Calculated properties

GdMn2H6 in F-43m by DFT-r2SCAN => formation enthalpy -0.35 eV/atom